At the PET-MAD-S 1.6 (machine-learned potential) level, tetragonal SnPd₂BaSb [No. 129] shows a K0 of 71 GPa.

According to DFT-r2SCAN, a (100)-oriented surface of orthorhombic NiHfGe₂ [No. 31] (t_film = 7.8 Å) has an average distance from each atom to its closest neighbor of 2.457 Å, a film thickness t from the outermost nuclear positions of 6.286 Å and a shortest interatomic contact of 2.279 Å.

As measured, GaSe (phase not stated) has an electron affinity of 3.35 eV. According to r2SCAN+rVV10, a nanosheet of 4H-GaSe (3-layer-thick film) has a CBM depth below vacuum of 3.76 eV.

At the DFT-HSE06 level, the (100) surface of Cs2AgCuBr6 [I4/mmm] (7.4 Å film) shows a calculated band gap of 1.43 eV.